Calculated properties

With r2SCAN+D3(BJ), we obtain for an isolated sheet of Pt$_{4}$S$_{3}$Se$_{3}$Te$_{2}$ (Cm, no. 8) (2 layers thick) an energy of cleavage of 0.50 J m⁻². Calculations on an isolated sheet of monoclinic GaTe (2 layers thick) with r2SCAN+D3(BJ) yield an energy of cleavage of 0.27 J m⁻². Calculations on a sheet of WMoSeTe3 (Pmn21) (1 layer) with r2SCAN+rVV10 yield an energy of cleavage of 0.37 J m⁻². Calculations on an isolated sheet of GeGaSbSe (P3m1, no. 156) (1 layer thick) with HSE06+D3 yield an energy of cleavage of 0.19 J m⁻².